| Compound | Space group | Theory | Elastic constant C44 [GPa] |
|---|---|---|---|
| Mo4Al2CN | P-3m1 | MACE-MPA-0 (machine-learned potential) | 100.1 |